formula & case & method & result \\
\hline
gaseous CuCl⁻ & doublet, anion of: copper monochloride & ωB97X-D3(BJ) & Cu–Cl interatomic distance 2.215 angstrom \\
reactant adduct in the vapor-phase ligand-exchange step CuCl + BH$_3$ → CuH + BH$_2$Cl & multiplicity = 1 & ωB97X-D3(BJ) & Cu–Cl distance (bond broken in the reaction) 2.10 angstrom; Cu-Cl MBO (bond broken on reaction) 1.03; B–H distance (bond broken in the reaction) 1.22 angstrom; B-H MBO (bond broken on reaction) 0.79; d(Cu–H) for the bond formed by the reaction 1.82 angstrom; Mayer bond order for the copper–hydrogen bond established in the course of the reaction 0.21 \\